DFT results

1. transition state of the gas-phase protolysis TaHCp2Cl2 + HCl → TaCp2Cl3 + H2, singlet pathway: ωB97X-D3(BJ) Ta-H distance (breaking bond) 1.97 Å, Ta-H Mayer bond order (breaking bond) 0.34, H-Cl distance (breaking bond) 1.74 Å, H-Cl Mayer bond order (breaking bond) 0.27, Ta-Cl distance (forming bond) 2.96 Å, Ta-Cl Mayer bond order (forming bond) 0.52
2. the gas-phase ligand exchange TaHI4 + BH3 → TaH2I3 + BH2I: ωB97X-D3(BJ) Ta-H distance (new bond in the first product) 1.74 Å, Ta-H Mayer bond order (new bond in the first product) 0.97, Hirshfeld charge on the Ta in the first product 0.38 e, B-I distance (new bond in the second product) 2.10 Å, B-I Mayer bond order (new bond in the second product) 1.36, Hirshfeld charge on the B in the second product 0.12 e
3. gas-phase ligand-exchange reaction TaH2Br3 + SiH4 → TaH3Br2 + SiH3Br: ωB97X-D3(BJ) Ta-H distance (new bond in the first product) 1.74 Å, Ta-H Mayer bond order (new bond in the first product) 0.97, Hirshfeld charge on the Ta in the first product 0.46 e, Si-Br distance (new bond in the second product) 2.21 Å, Si-Br Mayer bond order (new bond in the second product) 1.13, Hirshfeld charge on the Si in the second product 0.31 e